DFT results

a-Al₂O₃ with a surface OH coverage of 7.2 per nm², reaction O-H* + Mo(NMe2)4 → O-Mo(NMe2)3* + HNMe2 (Mo(NMe2)4 = tetrakis(dimethylamido)molybdenum) at a full inhibitor layer of acetylacetone (enol) (bound by Hacac + OH* → C5H7O2* + H2O; 3.6 per nm²), less one molecule per cell,, 1.11 nm² cell, gas at 10 Pa
functional: transition-state theory on r2SCAN+rVV10
remark: not checked against measurements; one patch of a glass that a learned potential made; the slab has a lower form; with estimated vibrations
log10 of the net turnover frequency in s⁻¹ at 150 °C, neglecting competing reactions: -18.3
log10 of the net turnover frequency in s⁻¹ at 250 °C, neglecting competing reactions: -15.9
log10 of the net turnover frequency in s⁻¹ at 350 °C, neglecting competing reactions: -14.2

clean (110) facet of Mo, reaction Hf(NMe2)4 → C8H23HfN4* + H* (by C-H scission; Hf(NMe2)4 = tetrakis(dimethylamido)hafnium) at a full inhibitor layer of 3-hexyne (bound by hexyne → C6H9* + ½ H2; 3.3 per nm²), 1.54 nm² cell, gas at 10 Pa
functional: transition-state theory on r2SCAN+rVV10
remark: not checked against measurements; a product has no bond to the surface, and might desorb; assumes that the H is carried off; with estimated vibrations
log10 of the net turnover frequency in s⁻¹ at 150 °C, neglecting competing reactions: -22.6
log10 of the net turnover frequency in s⁻¹ at 250 °C, neglecting competing reactions: -19.5
log10 of the net turnover frequency in s⁻¹ at 350 °C, neglecting competing reactions: -17.3